Computed values

r2SCAN meta-GGA predicts that lattice diffusion of S in Rh (remark: this method missed its lab check) has an activation energy for migration of the S–vacancy pair on Rh sites of 1.05 eV and a migration barrier of the S interstitial or interstitialcy of 1.87 eV.